Calculated properties

Crystal, Space group, Case, Theory, E_pot(t = 26.81 fs) − E_pot(perfect crystal) [eV], E_pot(t = 38.47 fs) − E_pot(perfect crystal) [eV], E_pot(t = 57.71 fs) − E_pot(perfect crystal) [eV], E_pot(t = 86.52 fs) − E_pot(perfect crystal) [eV], E_pot(t = 131.61 fs) − E_pot(perfect crystal) [eV]
cubic boron nitride, F-43m, "primary knock-on nitrogen atom, primary knock-on atom with 4 bonds to B, given 29.7 eV of kinetic energy roughly 3° from [110], 33° from head-on with a bonded neighbor, aimed 0.1 Å wide of the N atom 2.5 Å ahead, one 184-atom simulation at 0 K", r²SCAN molecular dynamics, 23.16, 22.77, 20.76, 21.86, 19.73